Calculated properties

| Crystal | System | Theory | Remark | Result |
|---|---|---|---|---|
| S-substituted monoclinic HfO2(-111) (5.3 S/nm² on O sites, starting from the bare surface) | recoil ejection of HfS3 from the surface, HfS3 kicked as a unit along the outward surface normal, shared ligands included, bound by 3 Hf-O and 5 S-Hf bonds, Hf 1.44 Å below the topmost atom, 1.31 nm² supercell, T = 0 K | r2SCAN molecular dynamics | not checked against measurements; may be off, as the trajectory didn't conserve energy well; the threshold for a recoil of one of its atoms alone could be quite different | threshold recoil energy for ejection of Hf as HfS2 16.8 eV |
| initially bare Cu(111), then modified (added Br: 4.6 per nm²) | recoil ejection of CuBr from the surface, kick along the outward normal to the group CuBr as a whole with ligands that it shared with its neighbours, which has 9 Cu-Cu and 2 Br-Cu bonds to the surface and whose Cu lies 2.02 Å below the highest atom, 0.66 nm² cell at 0 K | r2SCAN molecular dynamics | this method missed its lab check on differences between elements' cohesive energies; the threshold for a recoil of one of its atoms alone could be quite different | recoil ejection threshold 4.99 eV; threshold recoil energy normalized to the frozen-atom removal energy 1.03 |